First-principles data

tetragonal BaMgO₄Si (I4̄, No. 82) was studied in r2SCAN, where its misfit strain for the best simple symmetry-preserving match to Ge(001) equals 2.9 %.